According to PBE, Zn2SnO4 (space group Pbam) (+0.5% biaxial strain in the (001) plane) (remark: doubtful) has a hole effective mass (harmonic mean over directions) of 2.598 m0.
According to PBEsol, K2Hg3Si2S8 (space group C2) has a hole effective mass (harmonic mean over directions) of 0.762 m0.
According to PBE+D3(BJ), PbCP2H5I3 (space group Amm2) has a hole effective mass (harmonic mean over directions) of 0.730 m0.
According to PBEsol, TaNbSb2O10 (space group Pm) (-2.4% biaxial strain in the (001) plane) (remark: doubtful) has a hole effective mass (harmonic mean over directions) of 2.180 m0.
At the r2SCAN level, Cd2MgSe3 (space group P3m1) ([1-100] axis strained uniaxially by +4.5%) shows a hole effective mass (harmonic mean over directions) of 0.321 m0.
According to PBE, In6AlGaS8 (space group Amm2) has a hole effective mass (harmonic mean over directions) of 0.651 m0.
At the r2SCAN+D3(BJ) level, ordered Sr0.5Ca0.5Br2 (space group P4/nmm) shows a hole effective mass (harmonic mean over directions) of 1.415 m0.
At the PBE level, GaAl2As3 (space group Cc) shows a hole effective mass (harmonic mean over directions) of 0.192 m0.
According to PBEsol, HfZr2SiO8 (space group P-4m2) (remark: doubtful) has a hole effective mass (harmonic mean over directions) of 1.365 m0.
At the r2SCAN level, vacancy-ordered double perovskite rubidium hexachlorostannate (space group Fm-3m) ([110] axis strained uniaxially by -3%) (remark: doubtful) shows a hole effective mass (harmonic mean over directions) of 1.453 m0.
At the PBE level, BaSrTi2O6 (space group Pm) (+1.5% uniaxial strain along [100]) (remark: doubtful) shows a hole effective mass (harmonic mean over directions) of 1.262 m0.
According to r2SCAN, LaBiLu2O6 (space group P-3m1) has a hole effective mass (harmonic mean over directions) of 1.619 m0.
According to rev-vdW-DF2, boron nitride (space group Fmm2) ([100] axis strained uniaxially by -1.2%) has a hole effective mass (harmonic mean over directions) of 0.914 m0, a total energy per atom referenced to zero strain of 3.487 meV per atom and a tension-positive uniaxial stress of -10.27 GPa.
At the GFN1-xTB (tight binding) level, ordered Hf0.25Ti0.75O2 (space group P2/m) ((100) plane strained biaxially by -1%) shows a hole effective mass (harmonic mean over directions) of 0.923 m0, a total energy per atom referenced to zero strain of 1.403 meV per atom and an average of the two in-plane principal stresses (tension taken as positive) of -2.244 GPa.
At the WC level, Pb3S2Se (space group I4/mmm) ((001) plane strained biaxially by +0.8%) shows a hole effective mass (harmonic mean over directions) of 0.141 m0.
At the PBE level, GaAlAs2 (space group P3m1) (+1.5% biaxial strain in the (0001) plane) shows a hole effective mass (harmonic mean over directions) of 0.205 m0.
At the PBEsol level, ordered CuScS1.5Se0.5 (space group C2) (under 1.5 GPa pressure) shows a hole effective mass (harmonic mean over directions) of 1.476 m0.
At the r2SCAN level, cubic BZO (space group Pm-3m) ([110] axis strained uniaxially by -2.4%) (remark: doubtful) shows a hole effective mass (harmonic mean over directions) of 1.221 m0.
According to RPBE, cubic perovskite STO (-4.5% (111) biaxial strain, out-of-plane dimension fixed) has a hole effective mass (harmonic mean over directions) of 1.117 m0.
At the PBEsol+D3 level, 3C-silicon carbide (+1.5% (001) biaxial strain, out-of-plane dimension fixed) shows a hole effective mass (harmonic mean over directions) of 0.544 m0, a total energy per atom referenced to zero strain of 7.572 meV per atom and an average of the two in-plane principal stresses (tension taken as positive) of 7.504 GPa. When unstrained SiC (3C, F-43m) is measured, the hole mass is 0.45 m_e.
At the LDA level, SnGeN2 (space group Ima2) (-1.5% biaxial strain in the (001) plane) shows a hole effective mass (harmonic mean over directions) of 0.612 m0.
At the optB88-vdW level, ordered W0.5Mo0.5Se1.75Te0.25 (space group Pm) shows a hole effective mass (harmonic mean over directions) of 1.047 m0.
At the PBE level, ordered Na0.5Li0.5NbO3 (space group R3) shows a hole effective mass (harmonic mean over directions) of 2.957 m0.
At the PBE+D3(BJ) level, Ag4FCl3 (space group P4/mmm) (+1% (110) biaxial strain, out-of-plane dimension fixed) shows a hole effective mass (harmonic mean over directions) of 0.689 m0.